Relaxed structures from a DFT study of the etch step (*O)2SiF2 + HF(g) + HF(g) → (*O)SiF3 + *OH + HF(g) (HF breaking the Si-O back bond, with a second HF as the proton's relay; once the site has reacted with 1 HF) on α-cristobalite SiO2(101) with 4.9 NH2 per nm²

They can include metastable forms, forms that only their symmetry keeps from distorting, and reference structures, such as a clean host or a free molecule. Many lattices were held, and may come from another functional. Learned potentials proposed many of the starting structures, and made any amorphous part.

A slab (4 F, 25 H, 7 N, 56 O and 32 Si atoms), relaxed in r2SCAN+rVV10 with the first 40 atoms held:
124
Lattice="12.8567 0 0 -2.0524 12.6918 0 0 0 25" pbc="T T F"
H 7.08 2.814 6
H 3.353 5.987 6
H -0.375 9.16 6
H 8.755 12.333 6
H 1.73 0.184 6.474
H 10.859 3.357 6.474
H 7.132 6.53 6.474
H 3.405 9.703 6.474
O 5.86 1.102 7.332
O 2.133 4.275 7.332
O 11.262 7.448 7.332
O 7.535 10.621 7.332
Si 6.589 2.542 7.355
Si 2.862 5.715 7.355
Si -0.866 8.888 7.355
Si 8.264 12.061 7.355
Si 2.254 0.295 7.843
O 9.267 0.518 7.774
Si 11.383 3.467 7.843
O 5.539 3.691 7.774
Si 7.656 6.64 7.843
O 1.812 6.864 7.774
Si 3.929 9.813 7.843
O 10.941 10.037 7.774
O 0 2.816 7.898
O 9.129 5.989 7.898
O 5.402 9.162 7.898
O 1.675 12.335 7.898
Si 5.232 0.017 8.345
O 2.383 1.84 8.29
Si 1.505 3.19 8.345
O 11.512 5.013 8.29
Si 10.634 6.363 8.345
O 7.785 8.186 8.29
Si 6.907 9.536 8.345
O 4.058 11.358 8.29
O 7.806 2.577 8.414
O 4.078 5.75 8.414
O 0.351 8.923 8.414
O 9.481 12.096 8.414
Si 9.104 1.72 8.848
Si 5.373 4.893 8.848
Si 1.646 8.067 8.845
Si 10.781 11.241 8.844
O 10.407 2.676 8.866
O 6.685 5.837 8.867
O 2.956 9.021 8.875
O -0.77 12.193 8.866
O 5.287 0.643 9.833
O 1.58 3.815 9.824
O 6.944 10.145 9.842
O 10.646 6.938 9.865
O 8.909 1.14 10.341
O 5.13 4.308 10.334
O 1.389 7.502 10.328
O 10.589 10.662 10.336
O 5.778 8.252 11.236
Si 4.683 0.407 11.306
O 0.154 2.164 11.287
Si 0.964 3.564 11.286
Si 6.358 9.762 11.304
Si 10.127 6.707 11.377
O 2.004 11.612 11.356
O 9.303 5.317 11.466
H 4.276 10.526 11.471
O 3.548 1.513 11.615
O -0.033 4.782 11.613
O 3.538 6.989 11.715
O 5.167 10.784 11.738
Si 9.509 1.277 11.831
O 7.208 3.743 11.837
Si 5.72 4.387 11.834
Si 2.061 7.625 11.792
O 9.119 7.902 11.79
Si -1.649 10.856 11.818
O 10.974 0.622 11.938
O -0.177 10.197 11.893
O -1.529 12.409 12.249
O 9.615 2.832 12.298
Si 5.014 7.299 12.326
O 2.193 9.173 12.268
O 5.858 0.583 12.398
Si 12.487 1.065 12.355
O 2.141 3.557 12.396
Si 8.679 4.146 12.377
O 5.839 5.9 12.385
O 11.336 6.718 12.449
O 7.557 9.93 12.387
Si 1.335 10.549 12.394
O 8.52 0.488 12.836
Si 3.42 2.64 12.79
O 4.768 3.536 12.821
Si -0.185 5.865 12.815
O 1.118 6.833 12.831
Si 8.898 9.135 12.807
O 10.188 10.111 12.832
Si 7.045 0.45 13.449
N -0.188 1.727 13.913
N 4.913 7.98 13.857
N 1.471 11.184 13.947
H -0.424 2.71 14.046
N 8.59 4.644 14.044
H 4.515 8.892 14.023
H 1.349 12.175 14.129
H 7.797 5.266 14.246
N 3.205 1.9 14.306
N -0.348 5.077 14.311
F 6.927 1.694 14.434
N 8.695 8.512 14.42
F 4.839 11.882 14.376
H 2.24 1.782 14.597
H 5.503 7.642 14.605
H 12.349 1.185 14.705
H 8.471 3.836 14.652
H 9.555 5.509 14.74
H 9.501 7.964 14.735
H 0.509 4.958 14.836
H 7.694 7.495 14.802
H 1.342 10.625 14.775
H 11.766 5.423 14.914
H 3.794 2.188 15.074
H 8.543 9.248 15.105
F 7.085 6.757 15.163
F 10.119 6.171 15.288

A slab (2 F, 23 H, 7 N, 56 O and 32 Si atoms), relaxed in r2SCAN+rVV10 with the first 40 atoms held:
120
Lattice="12.8567 0 0 -2.0524 12.6918 0 0 0 25" pbc="T T F"
H 7.08 2.814 6
H 3.353 5.987 6
H -0.375 9.16 6
H 8.755 12.333 6
H 1.73 0.184 6.474
H 10.859 3.357 6.474
H 7.132 6.53 6.474
H 3.405 9.703 6.474
O 5.86 1.102 7.332
O 2.133 4.275 7.332
O 11.262 7.448 7.332
O 7.535 10.621 7.332
Si 6.589 2.542 7.355
Si 2.862 5.715 7.355
Si -0.866 8.888 7.355
Si 8.264 12.061 7.355
Si 2.254 0.295 7.843
O 9.267 0.518 7.774
Si 11.383 3.467 7.843
O 5.539 3.691 7.774
Si 7.656 6.64 7.843
O 1.812 6.864 7.774
Si 3.929 9.813 7.843
O 10.941 10.037 7.774
O 0 2.816 7.898
O 9.129 5.989 7.898
O 5.402 9.162 7.898
O 1.675 12.335 7.898
Si 5.232 0.017 8.345
O 2.383 1.84 8.29
Si 1.505 3.19 8.345
O 11.512 5.013 8.29
Si 10.634 6.363 8.345
O 7.785 8.186 8.29
Si 6.907 9.536 8.345
O 4.058 11.358 8.29
O 7.806 2.577 8.414
O 4.078 5.75 8.414
O 0.351 8.923 8.414
O 9.481 12.096 8.414
Si 9.104 1.72 8.848
Si 5.376 4.892 8.85
Si 10.78 11.24 8.845
O 10.408 2.675 8.866
O 6.684 5.841 8.866
Si 1.648 8.065 8.853
O 2.956 9.024 8.877
O -0.77 12.192 8.867
O 5.279 0.635 9.837
O 1.541 3.823 9.826
O 10.658 6.99 9.834
O 6.931 10.148 9.838
O 8.905 1.144 10.342
O 5.154 4.305 10.337
O 10.577 10.663 10.335
O 1.433 7.505 10.353
O 5.716 8.276 11.23
Si 4.652 0.419 11.303
O 0.132 2.171 11.308
Si 0.929 3.578 11.295
O 9.259 5.344 11.33
Si 10.064 6.747 11.311
Si 6.314 9.784 11.289
H 4.241 10.584 11.399
O 1.954 11.628 11.359
O 3.534 1.546 11.593
O -0.088 4.782 11.639
O 9.057 7.945 11.699
O 5.128 10.821 11.696
Si 9.486 1.319 11.837
Si 5.74 4.394 11.841
Si -1.699 10.849 11.832
O 7.221 3.747 11.896
O 3.501 7.017 11.919
Si 2.02 7.645 11.855
O -0.221 10.203 11.929
O 10.94 0.641 11.976
O 9.629 2.878 12.262
O 2.134 9.193 12.328
O -1.576 12.402 12.264
O 5.816 0.587 12.408
Si 12.459 1.07 12.373
O 2.121 3.584 12.387
Si 8.714 4.213 12.352
O 5.861 5.921 12.354
O 11.262 6.761 12.397
Si 5.032 7.313 12.363
O 7.494 9.951 12.389
Si 1.287 10.58 12.416
Si 3.406 2.67 12.772
O 4.753 3.567 12.818
Si -0.279 5.9 12.802
Si 8.827 9.121 12.788
O 10.129 10.092 12.827
O 8.477 0.567 12.852
O 1.034 6.849 12.864
Si 7.004 0.468 13.458
N -0.186 1.723 13.934
N 8.83 4.838 13.941
N 5.085 7.96 13.931
N 1.43 11.244 13.956
H -0.384 2.713 14.068
H 8.385 5.742 14.081
H 4.588 8.826 14.102
H 1.304 12.237 14.125
N 3.189 1.916 14.283
N -0.533 5.172 14.319
N 8.54 8.411 14.323
F 4.841 11.866 14.35
H 6.001 7.999 14.36
F 6.834 1.669 14.485
H 2.223 1.819 14.58
H 11.358 5.082 14.614
H 12.326 1.192 14.722
H 8.524 4.212 14.676
H 9.338 7.933 14.728
H 1.334 10.695 14.795
H 3.789 2.193 15.046
H 8.158 9.036 15.024
H 0.079 5.392 15.089
